Computed values

We ran HSE06 on V_C near the polar-face nitrided SiO2–4H-SiC interface (5.8 Å into the 4H-SiC from interface 2, the C face, (000-1), of 4H-SiC against nitrided SiO2, at a site bonded to 4 Si) (remark: one site in one model) and found that its net spin polarization N↑ − N↓ in charge state -2 is 0.00 Bohr magnetons and its d(Si–Si), shortest across the vacancy in the -2 charge state is 2.45 Å.